Computed values

r2SCAN predicts that a Ga atom (bonded to 4 O; 3.79 Å from the defect) at an O vacancy holding one H (charge +1; as H on metal; the missing O was bonded to 3 Ga; nearest metals Ga at 1.6 Å, Ga at 2.7 Å, Ga at 3.2 Å, Ga at 3.4 Å and Zn at 3.4 Å) in amorphous Ga-Zn-O with Ga:Zn = 2:1 (remark: not checked against measurements; a learned potential made the glass; without the cell's charged background, about 0.2 eV higher per unit of positive charge; with the core hole its sign may differ) has an initial-state contribution to the Ga 1s binding energy shift from the average over Ga atoms in the defect-free film of 0.01 eV and a change in the atom's initial-state Ga 1s binding energy on introducing the defect of 0.10 eV.
HSE06 on r²SCAN geometries predicts that an O atom (neighbours Ga at 1.92 Å (which has 5 O), Zn at 2.02 Å (4 O), In at 2.20 Å (4 O), In at 2.21 Å (6 O); 3.21 Å from the defect) at an O vacancy holding one H (charge -1; as H on metal; the missing O was bonded to 2 In and 2 Zn; nearest metals Zn at 1.8 Å, In at 1.9 Å, In at 1.9 Å, Zn at 2.5 Å and Zn at 3.1 Å) in a-InGaZnO (In:Ga:Zn = 5:1:6) (remark: such values missed their lab check; a learned potential made the glass; the structure isn't a minimum in HSE06; metals trap two of the electrons, and in HSE06 such forms are almost never as stable as charge +1) has a ¹⁷O quadrupolar coupling constant C_Q of -1.73 MHz and an electric field gradient asymmetry parameter of 0.13.
PBEsol gives the band of the symmetric N-C stretch of CH3 bonded to N (3 modes per cell) at the reacting site after the step O-H* + HfCp(NMe2)3 → O-Hf(NMe2)3* + CpH on α-cristobalite SiO2(101) surface with 4.9 single silanol groups per nm² (1.6 nm² supercell) (remark: such values missed their lab check in r2SCAN+rVV10; the product may have lower forms) an ω_harm (intensity-weighted mean) of 958 cm-1.
LAK on r²SCAN geometries predicts that BP (F-43m) with Sn on 1.56% of the B sites (6.7×10²⁰ cm⁻³) (periodic array of neutral dopants, at the undoped r2SCAN lattice, no spin-orbit coupling) (remark: not checked against measurements) has a n/ND of 1.
LDA on rescaled PBEsol geometries predicts that a (597) slab of nickel disilicide (fluorite-type, no reconstruction, stepped surface with (111) terraces ending in a full Si-Ni-Si layer, edge termination ranked third in stability by PBEsol at the midpoint of the chemical potential range, minimum coordination number 4 (on Ni), Si-deficient by 1 atom per period with respect to the crystal and its terraces) (remark: not checked against measurements) has a work function of 4.74 eV.
harmonic transition-state theory on rev-vdW-DF2 gives the reaction Ir(C2H4)2(Cp)* + O* → Ir(cyclo[CCHCHCHCH])(C2H4)2* + OH* on Ir(100) (remark: this method missed its lab check on barriers; an adsorbate's ring lies on the surface, and has nearly left its metal; DFT didn't follow the whole path) a base-10 logarithm of the per-site reverse rate constant in s⁻¹ at 300 °C and unit coverages of -18.2.
LAK on r²SCAN geometries predicts that a Zn atom (bonded to 4 O; 3.94 Å from the defect) at an O vacancy with one H 2.3 Å away (charge -1; as H on metal; the missing O was bonded to 1 In and 3 Zn; the metals nearest to the vacant site are In at 1.9 Å, Zn at 2.0 Å, Zn at 2.2 Å, Zn at 2.2 Å and In at 3.0 Å) in amorphous In-Zn oxide (In:Zn = 1:1) (remark: such values missed their lab check; a learned potential made the glass; it may ionize in a larger cell; metals trap two of the electrons, and in HSE06 such forms are almost never as stable as charge +1) has a QCC C_Q for Zn-67 of 11.8 MHz.
binary-encounter-Bethe (BEB) theory on G0W0 levels//ωB97X-D3(BJ) predicts that gaseous CuO2 (name: copper dioxide) (remark: not checked against measurements; a ground state's spin is unsure) has an electron collisional ionisation rate coefficient in a Maxwellian plasma with kT_e = 2 eV of 7.1e-17 m³/s, an electron collisional ionisation rate coefficient in a Maxwellian plasma with kT_e = 3 eV of 7.4e-16 m³/s, an electron collisional ionisation rate coefficient in a Maxwellian plasma with kT_e = 5 eV of 5.8e-15 m³/s and an electron collisional ionisation rate coefficient in a Maxwellian plasma with kT_e = 10 eV of 3.4e-14 m³/s.
DD-r²SCAN gives Ge on Si's site next to interstitial N in diamond cubic Si (Fd-3m) (net spin 1 μB at charge 0 and 0 μB at charge -1, in a metastable form at charge -1) (remark: such values missed their lab check) a spectral width of the emission at T = 0 K (h⁺ capture, initial q = -1) of 0.15 eV.
LAK on r²SCAN geometries predicts that an O atom (neighbours In at 2.07 Å (which has 5 O), In at 2.11 Å (6 O), In at 2.11 Å (4 O); 3.25 Å from the defect) at an O vacancy holding one H (charge 0; as H on metal; the missing O was bonded to 3 In; nearest metals In at 2.0 Å, In at 2.0 Å, In at 2.3 Å, Zn at 2.8 Å and Zn at 3.0 Å) in a-InGaZnO (In:Ga:Zn = 4:2:3) (remark: not checked against measurements; a learned potential made the glass; it may ionize in a larger cell; this form is never the stable one in HSE06) has an A_iso(¹⁷O) of -58.6 MHz, a smallest-magnitude ¹⁷O A-tensor principal component of -50.5 MHz, a principal ¹⁷O hyperfine coupling constant of intermediate magnitude of -50.6 MHz and a ¹⁷O hyperfine coupling Azz (largest-magnitude principal value) of -74.6 MHz.
r2SCAN predicts that an O atom (bonded to 1 Ga and 2 Zn; to 1 Ga and 3 Zn without the defect; 3.84 Å from the defect) at interstitial H (charge +1; as a hydroxyl; nearest metals Ga at 2.4 Å, Zn at 2.5 Å, Zn at 2.5 Å, Zn at 2.7 Å and Zn at 2.7 Å) in amorphous Ga-Zn-O with Ga:Zn = 1:2 (remark: such values missed their lab check; a learned potential made the glass; includes a lasting rearrangement of the glass) has a ¹⁷O quadrupolar coupling constant C_Q of 3.55 MHz and an electric field gradient asymmetry parameter of 0.66.
rev-vdW-DF2 gives the reaction MoH2Cp2* + H* → MoHCp2* + H2* on Mo(111) (remark: this method missed its lab check; an adsorbate's ring lies on the surface, and has nearly left its metal; the barrier may be far too high, as the path may not begin at the reactant's lowest pose) an activation barrier with respect to the separately adsorbed reactants of 2.87 eV.
BEEF-vdW on rescaled rev-vdW-DF2 geometries gives migration of atomic fluorine out toward the stepped (211) face of rhodium (F coverage 5.6 atoms/nm² (4 per cell), most weakly bound atom moving from its most stable subsurface site (depth ≤ 2.15 Å) to its most stable surface site, the rest staying adsorbed) (remark: not checked against measurements; metastable, as a structure with a displaced host atom lies lower; the saddle leads to a state with a displaced host atom) a ZPE-uncorrected overall barrier of 0.00 eV.
B2GP-PLYP-D3(BJ)//ωB97X-D3(BJ) predicts that the gas-phase dissociative electron attachment e⁻ + MgCp(SiH3) → Mg(SiH3) + Cp⁻ (remark: not checked against measurements) has a thermochemical threshold Eth(0 K) of 1.81 eV.
ωB97M-V//r²SCAN+rVV10 gives the reaction Ba(py)* + pyridine(g) → Ba(py)2* (py = pyridine) at a top Ba atom (originally bonded to 7 F) on BaF2(111) (1.48 nm² cell) (remark: not checked against measurements; a state may be metastable) a reaction energy for uptake of the ligand of -0.53 eV.
HSE06-D3(BJ)//r²SCAN+rVV10 predicts that the reaction NH3 → NH2* + H* (dissociative adsorption) on bare β-Ga2O3(010) (1.37 nm² cell) (remark: not checked against measurements) has an adsorption energy prior to reaction, negative for binding of -1.95 eV, an E_rxn (product vs. separated reactants) of -2.53 eV and an E_rxn at the most stable site found (product vs. separated reactants) of -2.85 eV.
PBEsol ΔSCF on r²SCAN+rVV10 geometries predicts that an F atom (no bond to the surface; accepting an H bond from O) of reacted NF3 (split into FNO (with O from the slab, with no bond to the surface) and 2 × F (on Hf)) on hydroxylated monoclinic HfO2(-111), with 2.3 terminal OH, 2.3 bridging OH and 2.3 H2O per nm² (coverage 0.76 per nm²) (remark: not checked against measurements; other products may be lower; less sure, as electrons probably drifted into a level that the hole pulls down; a charge-transfer final state, so the main line may lie higher) has a F 1s core-level shift (CLS) from the line of F bound to N in gas-phase NF3 of -6.07 eV.
HSE06 predicts that a nitrogen substitutional on oxygen (N_O) in anatase titanium dioxide (net magnetization 1 μB (q = +2), 0 μB (q = +1), metastable geometry for q = +1) (remark: one charge is never the lowest (negative U); it has rearranged away from the named sites; a lower electronic state was found; such values missed their lab check) has a reorganisation energy λ for q = +2, starting at the q = +1 equilibrium geometry of 1.36 eV and a reorganisation energy λ for q = +1, starting at the q = +2 equilibrium geometry of 1.29 eV.
optB86b-vdW gives a bilayer of GaSe-type GaInS2 (S-In-Ga-S from the bottom) on ZrS2 in AbC CbbC stacking (stacking written from the bottom layer up, anion sites capitalized, lattice mismatch fully accommodated by strain) (remark: not checked against measurements) an energy relative to AbC AccA stacking of 70.87 meV per unit cell, an interlayer spacing d (between the facing atomic planes) of 3.519 Å and a ΔV (top vacuum − bottom vacuum) of 481.1 mV.
rev-vdW-DF2 gives the reaction CH3OH* → CH2OH* + H* on Ru(0001) precovered with 2.5 acac per nm² (1.59 nm² cell, acac: acetylacetonate) (remark: this method missed its lab check on clean surfaces' barriers; the barrier may be too high, as the path starts above the reactants' lowest state) an intrinsic activation energy of the surface step, from the adsorbed reactant of 1.16 eV, a reverse barrier height, Eb,rev, from products at infinite separation on the surface of 1.24 eV and an Ea,app (from the gas-phase reactant) of 0.32 eV.
r²SCAN ΔSCF on r²SCAN+rVV10 geometries predicts that an In atom (in C2H6In; bonded to 2 C, and to 2 O of the surface) of the adsorbed product of the step O-H* + InMe3 → O-InMe2* + CH4 on hydroxylated bixbyite Y2O3(111), with 3.1 bridging OH per nm² (coverage 0.52 per nm²) (remark: its lab check passed, but had no case like this; its calibration, in a metal, may not carry over; the product may have lower forms) has an EB(In 3d5/2) (adsorbate-free surface E_vac = 0, calibrated to one experimental line) of 448.40 eV.
PBEsol on HSE06 geometries predicts that the iron-calcium pair (Fe_Ga–Ca_Ga) in gallium nitride (charge +1, spin 5/2, about Cs symmetry, nucleus: Ga with 4 N at 1.92 to 1.97 Å, 5.29 Å from the atom with the most spin) (remark: the ground state is unsure; not a gapped ground state in this method) has an e²qQ/h for ⁶⁹Ga of 14.0 MHz and a net unpaired spin inside the atomic Voronoi polyhedron of -0.001 electrons.
HSE06 predicts that O_i near the a-HfO2/a-In2O3 interface (in a-In2O3, 2.9 Å from interface 2, nearest neighbours 1 Hf + 2 In (q = +1) and 4 In (q = -2)) (remark: one site in one model; its depth differs with its charge) has a net spin magnetic moment in charge state -1 of 1 μB, a d(O–In), shortest bond of the O atom, q = -1 of 2.064 Å, a partial charge of the oxygen atom from intrinsic atomic orbitals, charge state -1 of -0.65 e and a Hirshfeld spin population of the most spin-polarized atom, O, charge state -1 of 0.51 μB.
transition-state theory with Eckart tunneling on ωB97M-V//ωB97X-D3(BJ) gives the gas-phase reaction SiH2(CH3)2 + H2 → SiH3CH3 + CH4 (remark: this method missed its lab check on rates) a log10 rate constant (cm3 molecule-1 s-1, 100 °C, high-P limit) of -52.9, a log10 rate constant (cm3 molecule-1 s-1, 200 °C, high-P limit) of -44.6, a log10 rate constant (cm3 molecule-1 s-1, 300 °C, high-P limit) of -38.9 and a log10 rate constant (cm3 molecule-1 s-1, 400 °C, high-P limit) of -34.9.